Simulation summary

r²SCAN run on Cd2PCl (11-20) [R3m], slab thickness = 4.3 Å finished: EA = 3.6 eV
GGA-PBE run on gallium monosulfide, tellurium replacing sulfur in a sheet, 1/18 substitution (remark: doubtful) finished: EA = 3.9 eV